First-principles data

According to HSE06, complex of one oxygen vacancy and 2 hydrogen atoms near the a-Al2O3/a-InGaZn4O7 interface (0.2 Å into the amorphous Al2O3 from interface 1) (remark: one site in one model; a nearby site is lower; a lower state of another sort isn't counted; a lower structure may be missing; its depth differs with its charge; not checked against measurements) has a dissociation energy into 2 separate interstitial H atoms 6.9 Å into amorphous InGaZn4O7 (positive if bound), Fermi level at the conduction band minimum of amorphous InGaZn4O7 of -0.33 eV.